compound & case & method & remark & highest occupied state relative to that of the polar Pca2_1 film (anion alignment) [eV] & conduction band edge relative to that of the polar Pca21 film, with levels aligned at the anions [eV] \\
\hline
charge-compensated Er-doped tetragonal Hf0.5Zr0.5O2 (P42/nmc) with Er on 6.25% of cation sites and vacancies on 1.56% of O sites & on a (111) polar-phase template at -2% epitaxial strain, in its own energetically favored orientation, one Hf15Zr15Er2O63 quasirandom configuration & HSE06 on r2SCAN+rVV10 geometries & not checked against measurements; the tetragonal cell is distorted, and is tetragonal only on average; 4f levels left out & -0.10 & 0.84 \\
P21/c monoclinic phase of ZrO2 with Ti dopants occupying 12.5% of cation sites & on a (001) polar-phase template at -2% epitaxial strain, in its own energetically favored orientation, one Zr28Ti4O64 quasirandom configuration & HSE06 on r2SCAN+rVV10 geometries & not checked against measurements & -0.08 & 0.01 \\
HfO2:Sc (6.25 cat%) in the monoclinic P21/c phase with compensating V_O on 1.56% of sites & on a (111) polar-phase template at +3% epitaxial strain, in its own energetically favored orientation, one Hf30Sc2O63 quasirandom configuration & HSE06 on r2SCAN+rVV10 geometries & not checked against measurements & -0.18 & -0.06 \\
monoclinic HfO2 (P21/c) missing 3.12% of its O atoms, with the resulting vacancies uncompensated & clamping: polar-phase (001) plane at +2% biaxial strain, orientation: lowest in energy for this phase, cell: Hf32O62 & HSE06 on r2SCAN+rVV10 geometries & not checked against measurements & 0.30 & 0.21 \\
tetragonal (P42/nmc) ZrO2 with Ba on 6.25% of the cation sites and compensating vacancies on 3.12% of the O sites & clamped to the polar phase's (111) plane at 0% biaxial strain, in its own lowest orientation, one quasi-random Zr30Ba2O62 cell & HSE06 on r2SCAN+rVV10 geometries & not checked against measurements; the tetragonal cell is distorted, and is tetragonal only on average & 0.11 & 0.11 \\